Computed values

Compound; Symmetry; System; Method; Specific surface energy [J m⁻²]
HfZr3N4; R-3m; (01-15) surface; GGA-PBEsol; 2.03
Be8Sn8SbAs12P3; C2; (201) surface; r²SCAN; 0.86
IrLa2O6 (102) surface; P212121; -; r²SCAN; 0.93
IrNiO4 (110) surface; P2/c; -; r²SCAN; 1.07